Calculated properties

monoclinic hafnium(IV) oxide, Nb_Hf–Sr_Hf center, charge -2, spin 1/2, about C1 symmetry, nucleus: O with 1 Nb at 2.04 Å and 2 Hf at 2.06 to 2.12 Å, 2.04 Å from the atom with the most spin; r2SCAN on HSE06 geometries (remark: the sign means little, as η is near 1); oxygen-17 quadrupole coupling constant (QCC) 1.61 MHz
hafnium(IV) silicate (HfSiO4) (I4_1/amd), F_O–H_i center, charge -1, spin 1/2, about C1 symmetry, nucleus: O with 1 Si at 1.67 Å and 2 Hf at 2.09 to 2.14 Å, 4.73 Å from the atom with the most spin; r2SCAN on HSE06 geometries (remark: this charge is never the stable one); oxygen-17 quadrupole coupling constant (QCC) 2.38 MHz; atomic spin population (Voronoi partitioning) 0.006 electrons
β-Ga2O3 (C2/m), Li on Ga's site next to Zr on Ga's site, charge +1, spin 1, on the Ga site with 4 O at a mean 1.84 Å and the Ga site with 6 O at a mean 2.00 Å, about C1 symmetry, nucleus: O with 1 Li at 1.95 Å and 2 Ga at 2.01 to 2.02 Å, with the most spin; r2SCAN on HSE06 geometries; oxygen-17 quadrupole coupling constant (QCC) -13.4 MHz; atomic spin population (Voronoi partitioning) 0.857 electrons
baddeleyite (zirconium(IV) oxide), Al_Zr–V_O center, charge 0, spin 1/2, on the O site with 3 Zr at a mean 2.09 Å, about C1 symmetry, nucleus: O with 1 Al at 1.92 Å and 2 Zr at 2.04 to 2.07 Å, 3.7 Å from the atom with the most spin; r2SCAN on HSE06 geometries (remark: the sign means little, as η is near 1); oxygen-17 quadrupole coupling constant (QCC) 0.60 MHz
hafnium zirconate (HfZrO4) (Pc), Pt_Hf, polar orthorhombic phase, Hf and Zr in alternate (001) planes, charge -3, spin 1/2, about C1 symmetry, nucleus: O with 2 Zr at 2.05 to 2.19 Å and 1 Hf at 2.15 Å, 2.64 Å from the atom with the most spin; HSE06 hybrid DFT (remark: this charge is never the stable one; the sign means little, as η is near 1); oxygen-17 quadrupole coupling constant (QCC) -1.31 MHz; ηQ 0.95
rutile (titanium(IV) oxide), Y_Ti, charge 0, spin 1/2, about C1 symmetry, nucleus: O with 3 Ti at 1.95 to 1.99 Å, 2.73 Å from the atom with the most spin; HSE06 hybrid DFT (remark: the sign means little, as η is near 1); oxygen-17 quadrupole coupling constant (QCC) 1.83 MHz; ηQ 0.90
low quartz (silicon(IV) oxide), Tc_Si, charge 0, spin 1/2, about C2 symmetry, nucleus: O with 1 Si at 1.62 Å and 1 Tc at 1.86 Å, 1.86 Å from the atom with the most spin, mean of 2 alike; r2SCAN on HSE06 geometries (remark: the ground state is unsure); oxygen-17 quadrupole coupling constant (QCC) -4.90 MHz; atomic spin population (Voronoi partitioning) 0.051 electrons
α-Al2O3 (R-3c), Rh on Al's site, charge -1, spin 1/2, about C1 symmetry, nucleus: O with 3 Al at 1.78 to 1.93 Å and 1 Rh at 2.21 Å, 2.21 Å from the atom with the most spin; r2SCAN on HSE06 geometries; oxygen-17 quadrupole coupling constant (QCC) 2.21 MHz; atomic spin population (Voronoi partitioning) 0.100 electrons
tetragonal strontium titanium trioxide (I4/mcm), Ag_Ti, charge 0, spin 1/2, about C1 symmetry, nucleus: O with 1 Ag at 1.97 Å, 1 Ti at 2.02 Å and 3 Sr at 2.59 to 2.83 Å, 1.97 Å from the atom with the most spin; r2SCAN on HSE06 geometries (remark: this charge is never the stable one; some of the distortion may be the host's own); oxygen-17 quadrupole coupling constant (QCC) -9.13 MHz; atomic spin population (Voronoi partitioning) 0.035 electrons
B1 magnesium monoxide, Sc_Mg–Sc_Mg center, charge +1, spin 1/2, about D2h symmetry, nucleus: O with 4 Mg at 2.06 to 2.16 Å and 2 Sc at 2.15 to 2.16 Å, 2.15 Å from the atom with the most spin, mean of 2 alike; DD-PBE0 on HSE06 geometries (remark: the sign means little, as η is near 1); oxygen-17 quadrupole coupling constant (QCC) -0.99 MHz
wurtzite ZnO (P63mc), Cu on Zn's site next to Li on Zn's site, charge -1, spin 1/2, about Cs symmetry, nucleus: O with 3 Zn at 1.95 to 1.96 Å and 1 Cu at 2.00 Å, 2.0 Å from the atom with the most spin; DD-PBE0 on HSE06 geometries (remark: the sign means little, as η is near 1); oxygen-17 quadrupole coupling constant (QCC) -0.86 MHz
bixbyite yttrium sesquioxide, Bi_Y, charge -3, spin 1/2, on the Y site with 6 O at a mean 2.28 Å, about C1 symmetry, nucleus: O with 3 Y at 2.13 to 2.37 Å and 1 Bi at 2.41 Å, 2.41 Å from the atom with the most spin; r2SCAN on HSE06 geometries (remark: this charge is never the stable one); oxygen-17 quadrupole coupling constant (QCC) -2.64 MHz; atomic spin population (Voronoi partitioning) 0.078 electrons
rutile SnO2 (P42/mnm), Hg on Sn's site, charge 0, spin 1, about D2h symmetry, nucleus: O with 2 Sn at 2.04 to 2.05 Å and 1 Hg at 2.17 Å, 2.17 Å from the atom with the most spin, mean of 4 alike; r2SCAN on HSE06 geometries; oxygen-17 quadrupole coupling constant (QCC) 8.34 MHz; atomic spin population (Voronoi partitioning) 0.235 electrons
rutile germanium(IV) oxide, Al_Ge–Al_Ge center, charge 0, spin 1, about Cs symmetry, nucleus: O with 3 Ge at 1.89 to 1.90 Å, 4.84 Å from the atom with the most spin, mean of 2 alike; r2SCAN on HSE06 geometries; oxygen-17 quadrupole coupling constant (QCC) 7.13 MHz; atomic spin population (Voronoi partitioning) 0.037 electrons
zircon-type ZrSiO4, La_Zr–N_O center, charge 0, spin 1, about Cs symmetry, nucleus: O with 1 Si at 1.60 Å and 2 Zr at 2.14 to 2.27 Å, 2.69 Å from the atom with the most spin, mean of 2 alike; r2SCAN on HSE06 geometries (remark: the ground state is unsure; the sign means little, as η is near 1); oxygen-17 quadrupole coupling constant (QCC) 2.13 MHz